| formula | system | theory | remark | result |
|---|---|---|---|---|
| Ge(100)-(2×1), with one SH and one H on each dimer, and every SH on the same side of the row | etch step (*Ge)2(*GeH)Ge(SH) + HBr(g) → (*Ge)2(*GeH)GeBr + H2S(g) (HBr replacing SH), at the Ge that starts bonded to S at 2.27, Ge at 2.45, Ge at 2.46 and Ge at 2.51 Å, whose 2.27 Å bond breaks, 1.28 nm² cell | r²SCAN+rVV10 | its k-points omit Γ, so the gap may be too wide | lowest unoccupied orbital energy ε_LUMO of the slab relative to E_vac (post-step, any volatile product removed) -4.09 eV |
| α-cristobalite SiO2(101) surface with 4.9 single silanol groups/nm² | reaction O-AlH2(NEtMe2)* + NH3 → O-AlH(NH2)(NEtMe2)* + H2 (co-reactant's ligand exchange; following O-H* + AlH3(NEtMe2) → O-AlH2(NEtMe2)* + H2; the grafted Al is bonded to one O of the surface), lateral cell size 1.63 nm² | HSE06-D3(BJ)//r²SCAN+rVV10 | - | lowest unoccupied orbital energy of the slab on the vacuum scale after the step, once any gaseous product has left -0.65 eV |